First-principles data

HSE gives the (010) surface plane of Li<sub>2</sub>Ba<sub>2</sub>ZrS<sub>5</sub> (lithium barium zirconium sulfide) (#12) (6.0 Å thick film) a mean distance to the nearest neighbour of 2.469 Å, a distance between the film's outermost nuclei of 5.141 Å and a shortest distance between two atoms of 2.250 Å.
r²SCAN predicts that the (100) surface plane of NbMoO<sub>4</sub> (niobium molybdenum oxide) (#119) (4.0 Å thick film) has a mean distance to the nearest neighbour of 1.879 Å, a distance between the film's outermost nuclei of 2.932 Å and a shortest distance between two atoms of 1.794 Å.
r²SCAN gives the SrB<sub>2</sub>C<sub>2</sub>(100) surface (#127) (5.4 Å thick film) a mean distance to the nearest neighbour of 1.682 Å, a distance between the film's outermost nuclei of 4.333 Å and a shortest distance between two atoms of 1.417 Å.
HSE predicts that the (010) surface plane of YScO<sub>4</sub> (yttrium scandium oxide) (#8) (5.3 Å thick film) has a mean distance to the nearest neighbour of 1.865 Å, a distance between the film's outermost nuclei of 3.721 Å and a shortest distance between two atoms of 1.425 Å.
r²SCAN gives the intermetallic Sc<sub>4</sub>Ag<sub>2</sub>InAl(10-10) surface (#166) (7.0 Å thick film) a mean distance to the nearest neighbour of 2.842 Å, a distance between the film's outermost nuclei of 5.674 Å and a shortest distance between two atoms of 2.701 Å.
r²SCAN gives the (110) surface of Fe4CoPt2Ni (P4mm) (9.4 Å film) a mean distance to the nearest neighbour of 2.487 Å, a distance between the film's outermost nuclei of 8.025 Å and a shortest distance between two atoms of 2.317 Å.
GGA-PBEsol gives the intermetallic Ga<sub>2</sub>SnBi<sub>2</sub>(101) surface (#139) (7.5 Å thick film) a mean distance to the nearest neighbour of 2.818 Å, a distance between the film's outermost nuclei of 6.428 Å and a shortest distance between two atoms of 2.650 Å.
r²SCAN predicts that the (001) surface plane of Pt<sub>5</sub>P<sub>2</sub> (platinum phosphide) (#15) (11.0 Å thick film) has a mean distance to the nearest neighbour of 2.282 Å, a distance between the film's outermost nuclei of 10.10 Å and a shortest distance between two atoms of 2.209 Å.